First-principles data

intermetallic TiAuAl in Immm, No. 71 by hybrid DFT (HSE06) (remark: doubtful: it includes the strain energy of another functional's geometry) -> formation energy -0.48 eV/atom
intermetallic SrLaCo in Cmcm, No. 63 by vdW-DF -> formation energy -0.04 eV/atom
WHfSi2 (tungsten hafnium silicide) in Imm2, No. 44 by DFT (r2SCAN) -> formation energy -0.17 eV/atom
MgPbSn4Se6 in P2/m by SevenNet-l3i5 (machine-learned potential) -> formation energy -0.56 eV/atom
ZrGe2N4 in R3m, No. 160 by DFT (r2SCAN) (remark: doubtful: two programs disagree under PBEsol) -> formation energy -0.45 eV/atom
Ti4Nb4SeS3 in I4mm, No. 107 by vdW-DF-cx (remark: doubtful: it includes the strain energy of another functional's geometry) -> formation energy -0.96 eV/atom
Cu2CaSiS3Se in Cm, No. 8 by r2SCAN+SOC -> formation energy -0.97 eV/atom
SiGe4C in Cm, No. 8 by DFT (PBEsol) -> formation energy 0.30 eV/atom
intermetallic MgZr2Rh in P4mm, No. 99 by PET-MAD-S 1.6 (machine-learned potential) -> formation energy -0.39 eV/atom
intermetallic LuAu2AgGa2 in P-3m1, No. 164 by r2SCAN+D3(BJ)+SOC -> formation energy -0.51 eV/atom
Cu3Au-type HfPt3 by RPA@PBEsol (remark: doubtful: it includes the strain energy of another functional's geometry) -> formation energy -1.14 eV/atom [measured: HfPt3 (P63/mmc): formation enthalpy = -513 kJ/mol (298 K)]
Ba2YZrO6 in C2/m by MACE-MPA-0 (machine-learned potential) -> formation energy -3.13 eV/atom
SrCaCo4Ge4 in Cmmm by DFT (r2SCAN) -> formation energy -0.38 eV/atom
TiZrS3Se in Cm by DFT (r2SCAN) (remark: doubtful: it includes the strain energy of another functional's geometry) -> formation energy -1.60 eV/atom
PbMg2CdZn2Se6 in Cm, No. 8 by hybrid DFT (HSE06) -> formation energy -0.92 eV/atom
KNaMgTe2 in I-4m2 by WC -> formation energy -0.95 eV/atom
Sc2InGaN4 in R-3m by DFT (r2SCAN) (remark: doubtful: it includes the strain energy of another functional's geometry) -> formation energy -1.10 eV/atom
intermetallic TaPt in P4/nmm, No. 129 by optB88-vdW -> formation energy -0.65 eV/atom
intermetallic Ti6PdSn2 in P-62m, No. 189 by DFT (PBEsol) -> formation energy -0.36 eV/atom
intermetallic CoNi2Al3 in P4/mmm, No. 123 by DFT (LDA) (remark: doubtful: it includes the strain energy of another functional's geometry) -> formation energy -0.69 eV/atom
intermetallic LiYAuAl in F-43m, No. 216 by SCAN -> formation energy -0.82 eV/atom
ZrPdP (zirconium palladium phosphide) in P-62m, No. 189 by PET-OMat-S (machine-learned potential) -> formation energy -1.10 eV/atom
intermetallic CrIr2 in C2/m, No. 12 by hybrid DFT (HSE06) -> formation energy -0.06 eV/atom
Mg3Zn4S7 in R3m by DFT (r2SCAN) -> formation energy -1.27 eV/atom